K3Re2OBr10 (space group I4/mmm), -3% uniaxial strain along [001], other dimensions held by GGA-PBEsol => average nearest-neighbor distance 2.553 Å, smallest first-neighbour distance of oxygen 1.830 Å, maximum distance from O to its first-shell neighbors 1.830 Å
Cs₂Tl₂Br₃Cl₃ (space group Fmm2) by r2SCAN0 => calculated bandgap energy 2.1 eV
Ti₄TaC₅ (space group I4/mmm), at the lattice parameters of Zr₄TaC₅ by DFT-LDA => density of states within about 0.2 eV of the Fermi energy 0.253 states/eV per atom
HCdOCl (space group P6₃mc) by GGA-PBE => static k value 8